Simulation summary

1. MgZnGa2Al2O8 (Imm2): r2SCAN+D4 atomic volume 9.8 Å³ per atom
2. Nb8Ni3Au (C2/m): MACE-MPA-0 (machine-learned potential) softest optical mode frequency at q = 0 (negative if unstable) 65.01 cm⁻¹
3. Sc4CdCu2Zn (R-3m), (0001) in-plane biaxial strain of -1.5%: r2SCAN computed band gap 0.00 eV
4. CaPbCl4 (C2/m): rSCAN CBM effective mass 0.95 m_0